Computed values

| Crystal | System | Theory | Remark | Result |
|---|---|---|---|---|
| amorphous InGaZnO4 surface with 6.9 OH groups per nm² | band of the bend of OH bonded to Ga and In (the 2nd highest in wavenumber of 4 such; one mode per cell) at the reacting site before the step O-SiH2(NEt2)* + H2O → O-SiH2(OH)* + HNEt2 (earlier: SiH2(NEt2)2 binds at O-H and loses NEt2 as HNEt2), 1.2 nm² cell | PBEsol | not checked against measurements; one small patch, and a learned potential made the glass; rough, from few k-points | infrared intensity (per cell, summed over both in-plane directions) 81 km/mol |
| α-cristobalite SiO2(101) slab bearing 4.9 single silanols (≡Si-OH) per square nanometer of surface | band of the O-H stretch of hydrogen-bonded OH bonded to Hf and Si (one mode per cell) at the reacting site before the step O-HfCl3* + glycol → O-HfCl2(OCH2CH2OH)* + HCl (earlier: HfCl4 binds at O-H and loses Cl as HCl), 1.6 nm² cell | r2SCAN+rVV10 | not checked against measurements | infrared intensity (per cell, field normal to the surface) 0.1 km/mol |
| Si(001)-(2×1) slab with the remaining surface sites passivated by hydrogen | band of the symmetric B-H stretch of BH2 bonded to two Si (one mode per cell) at the reacting site after the step BH3(g) → BH2* + H* (at neighbouring atoms of two dimers in one row (bare Si and bare Si)), 2.4 nm² cell | r2SCAN+rVV10 | not checked against measurements; the product may have lower forms | infrared intensity (per cell, field normal to the surface) 5.3 km/mol |
| β-Si3N4(0001) functionalized with NH2 at 6.0/nm² and NH at 6.0/nm² | band of the scissor of NH2 bonded to Si (2 modes per cell) at the reacting site after the step N-H* + Mo(NtBu)2(NMe2)2 → N-Mo(NtBu)2(NMe2)* + HNMe2, 1.5 nm² cell | r2SCAN+rVV10 | not checked against measurements; the product may have lower forms | infrared intensity (per cell, field normal to the surface) 40 km/mol |
| hydroxylated m-ZrO2(001) (7.5 μ-OH per nm²) | band of the antisymmetric Si-C stretch of CH3 bonded to Si (mixed with the rock of CH3 bonded to Si; one mode per cell) at the reacting site after the step O-H* + SiMe3(NMe2) → O-SiMe3* + HNMe2, 1.1 nm² cell | rev-vdW-DF2 | not checked against measurements; the product may have lower forms | infrared intensity (per cell, field normal to the surface) 0.6 km/mol |
| AlN(10-10) surface with each top-layer Al capped by one OH and each top-layer N by one H | band of the N-H stretch of weakly hydrogen-bonded NH bonded to three Al (one mode per cell) at the reacting site before the step O-H* + HfCl4 → O-HfCl3* + HCl, 0.9 nm² cell | r2SCAN+rVV10 | not checked against measurements | infrared intensity (per cell, field normal to the surface) 16 km/mol |
| adsorbate-free Cu(111) | band of the symmetric Cu-N stretch of NH bonded to C and two Cu (one mode per cell) at the reacting site after the step aniline → NHPh* + H* (aniline dissociates at a bond to H), 0.9 nm² cell | r2SCAN+rVV10 | not checked against measurements; the product may have lower forms | infrared intensity (per cell, field normal to the surface) 6.0 km/mol |
| hydroxylated (-111) face of monoclinic-phase HfO2 with singly coordinated OH at 2.3 nm⁻² and bridging OH at 2.3 nm⁻² | band of the O-H stretch of OH bonded to Hf and Mo (one mode per cell) at the reacting site after the step O-MoF5* + H2O → O-MoF4(OH)* + HF (earlier: MoF6 binds at O-H and loses F as HF), 1.3 nm² cell | PBEsol | not checked against measurements; other bonds also changed, which the equation doesn't show; the product may have lower forms | infrared intensity (per cell, field normal to the surface) 27 km/mol |